Computed values

According to r2SCAN+rVV10, hydroxyl-terminated m-HfO2 (-111), 2.3 terminal plus 2.3 bridging OH per nm², at a HCl coverage of 6.1 per nm² (1.31 nm² surface cell) (remark: from a provisional projection) has a mean H-O ICOHP (added H bonded to 1 O) of -8.79 eV and a mean H-O bond order ICOBI (added H bonded to 1 O) of 0.70.